Compound & Symmetry & Case & Theory & Remark & Surface energy [J/m^2] \\
\hline
Ti$_3$TaIn$_2$ & P$\bar{3}$m1, No. 164 & (10$\bar{1}$0) facet, thickness t = 12.1 Å & MACE-MPA-0 (machine-learned potential) & - & 1.53 \\
In$_2$AlAs$_3$ & P$\bar{3}$m1, No. 164 & (10$\bar{1}$0) facet, thickness t = 13.6 Å & MACE-MPA-0 (machine-learned potential) & - & 0.33 \\
ordered PbS$_{0.75}$Se$_{0.25}$ & P2$_1$/m, No. 11 & (010) facet, thickness t = 6.3 Å & r²SCAN & - & 0.49 \\
CaLa$_2$Ni$_2$ & Cmmm, No. 65 & (100) facet, thickness t = 6.2 Å & HISS & doubtful: it includes the strain energy of another functional's geometry & 0.81 \\
Au$_8$In$_2$Ge & Immm, No. 71 & (001) facet, thickness t = 17.7 Å & r²SCAN & - & 0.87 \\
AlSnO$_3$ & P$\bar{3}$1m, No. 162 & (10$\bar{1}$0) facet, thickness t = 8.6 Å & r²SCAN & - & 1.20 \\
CsMgI3 & P63/mmc & (10-10) surface, 21.1 Å film & r2SCAN+D4 & doubtful: it includes the strain energy of another functional's geometry & 0.11 \\
Ir$_2$Ni & I4/mmm, No. 139 & (101) facet, thickness t = 10.4 Å & PBEsol & - & 2.97 \\
LaFeF6 & Fm-3m & (001) surface, 12.8 Å film & r²SCAN & - & 0.52 \\
Sr2ScO3Cl & P4/nmm & (100) surface, 4.1 Å film & MACE-MPA-0 (machine-learned potential) & - & 0.56 \\
TiCu$_2$Al$_4$ & R3m, No. 160 & (11$\bar{2}$0) facet, thickness t = 5.6 Å & EAM (force field) & - & 1.25 \\
MnBiSe$_2$Br & Pnma, No. 62 & (001) facet, thickness t = 12.7 Å & HSE06 & not the ground state & 0.28 \\
Zr$_4$IrGa & I422, No. 97 & (100) facet, thickness t = 13.2 Å & PET-OMAD-S (machine-learned potential) & - & 1.89 \\
Sr$_5$AgZn$_4$ & P4/mmm, No. 123 & (110) facet, thickness t = 10.7 Å & PET-OMAD-S (machine-learned potential) & - & 0.46 \\
HfNiP & P63/mmc & (11-20) surface, 5.5 Å film & LDA & doubtful: it includes the strain energy of another functional's geometry & 2.50 \\
Sr$_4$Ag & Fdd2, No. 43 & (110) facet, thickness t = 10.4 Å & r²SCAN & - & 0.42 \\
Ga$_3$N$_2$P & P3m1, No. 156 & (11$\bar{2}$0) facet, thickness t = 6.8 Å & PBEsol & - & 0.78 \\
ordered GaP$_{0.5}$Sb$_{0.5}$ & Cm, No. 8 & (010) facet, thickness t = 6.1 Å & MACE-MPA-0+D3(BJ) (machine-learned potential) & - & 0.75 \\
La$_2$AlSi & Amm2, No. 38 & (010) facet, thickness t = 11.2 Å & PET-OMAD-S (machine-learned potential) & - & 0.89 \\
ordered Zr$_{0.75}$Ti$_{0.25}$As & P3m1, No. 156 & (11$\bar{2}$0) facet, thickness t = 5.6 Å & HSE06 & doubtful: it includes the strain energy of another functional's geometry & 1.50 \\
MgSc$_2$N & P6$_3$/mmc, No. 194 & (11$\bar{2}$0) facet, thickness t = 6.4 Å & HSE06 & doubtful: it includes the strain energy of another functional's geometry & 1.33 \\
IrCo & R$\bar{3}$m, No. 166 & (10$\bar{1}$1) facet, thickness t = 9.1 Å & HSE06 & doubtful: it includes the strain energy of another functional's geometry & 2.33 \\
ordered Al$_{0.8}$Ga$_{0.2}$P$_{0.6}$As$_{0.4}$ & Cm, No. 8 & (010) facet, thickness t = 3.9 Å & SevenNet-l3i5 (machine-learned potential) & - & 0.65 \\
rhombohedral RbLi2InCl6 & R-3 & (11-20) surface plane, 12.7 Å film & r²SCAN & - & 0.22 \\
La3ZnN & R-3c & (11-20) surface, 3.5 Å film & HSE06 & doubtful: it includes the strain energy of another functional's geometry & 0.97 \\
MgBeCd$_2$Te$_4$ & Cm, No. 8 & (010) facet, thickness t = 4.4 Å & r²SCAN & - & 0.23 \\
CaPtAl & P$\bar{6}$2m, No. 189 & (10$\bar{1}$0) facet, thickness t = 11.8 Å & PBEsol & - & 1.12 \\
TaW$_5$Mo$_6$ & Immm, No. 71 & (001) facet, thickness t = 6.7 Å & PBEsol & - & 3.46 \\
IrCo2Al & P4/mmm & (110) surface, 3.7 Å film & HSE06 & doubtful: it includes the strain energy of another functional's geometry & 0.79 \\
ordered AlP$_{0.8}$As$_{0.2}$ & Cm, No. 8 & (010) facet, thickness t = 7.8 Å & r²SCAN & - & 0.98 \\
CsVSe$_2$ & C2/c, No. 15 & (001) facet, thickness t = 5.3 Å & r2SCAN+rVV10 & doubtful: it includes the strain energy of another functional's geometry & 0.53 \\
CrRu2 & C2/m & (001) surface, 6.0 Å film & r²SCAN & doubtful: it includes the strain energy of another functional's geometry & 2.67 \\